Computed values

r2SCAN+rVV10 predicts that the reaction SiH3CH3(g) → SiH2CH3* + H* (dissociative adsorption; SiH2CH3 goes to the Ge atom and H to the Si atom) at the two atoms of one dimer (bare Si and bare Ge) on clean Si0.5Ge0.5(001)-(2×1) with ain-plane = a_Si (ε = −2.0%) (2.36 nm² surface cell) (remark: one random arrangement of the alloy) has a d(Si–Ge) at the TS (bond formed) of 2.94 Å, a d(H–Si) at the TS (bond formed) of 1.54 Å, a TS bond length of the Si–H bond that is cleaved of 2.00 Å and a lower-bound estimate of the transition structure's imaginary frequency of 187 1/cm.